Task: estimate the r²SCAN result for Hf2TiO6 (P2_1/c) (remark: without LO-TO splitting).
Answer: top optical phonon 832 cm-1

Q: What does r2SCAN+rVV10 give for Sc2Zr8Ir9AuSb10 (Cm)?
A: The energy above competing phases is 12 meV/atom.

Task: estimate the r2SCAN+U result for CdMn7In16O32 (P-43m).
Answer: energy of formation -1.93 eV/atom

Task: estimate the r2SCAN+rVV10 result for ZrTeS (P21/m).
Answer: net moment 0.00 μB/atom

Task: estimate the r²SCAN result for YIn6HfO12 (R-3).
Answer: calculated band gap 0.00 eV

Q: What does r2SCAN+U give for Cu2Ta4O11 (C2/c)?
A: The shear modulus is 49 GPa and the Young's modulus is 135 GPa.

Task: estimate the r²SCAN result for a (01-15) slab of Mg4O (R-3m).
Answer: work function 3.42 eV

Task: estimate the r2SCAN+U result for chromium(III) tantalate (Imma).
Answer: volume 10.8 Å³/atom

Q: What does HSE give for Ag2Sn2Ge3P6 (I-42m)?
A: The calculated band gap is 0.38 eV.

Task: estimate the r²SCAN result for U4PdGa12 (Im-3m).
Answer: largest atomic moment 2.32 μB, magnetisation 0.00 T, size of the spin polarisation at Fermi level 0.00 % and lead of parallel spins over the best other order -58 meV per magnetic atom

Task: estimate the Boltzmann equation in PET-MAD, on a structure that the potential relaxed and DFT didn't result for Si2B2O7 (Pmn2_1) (temperature: 300).
Answer: share of the lattice thermal conductivity that is tunnelling between modes at 300 K by the Boltzmann equation in a learned potential 1.73 %, share of the heat-carrying phonons' scattering that is by four-phonon collisions at 300 K by the Boltzmann equation in a learned potential 9.6 %, free path beyond which half of the heat is carried at 300 K by the Boltzmann equation in a learned potential 92.6 nm, lattice thermal conductivity along a at 300 K by the Boltzmann equation in a learned potential 14.56 W/(m K), lattice thermal conductivity along b at 300 K by the Boltzmann equation in a learned potential 20.81 W/(m K) and lattice thermal conductivity along c at 300 K by the Boltzmann equation in a learned potential 19.84 W/(m K)

Q: What does r²SCAN give for PaFeSb (F-43m)?
A: The shear modulus is 57 GPa and the Young's modulus is 143 GPa.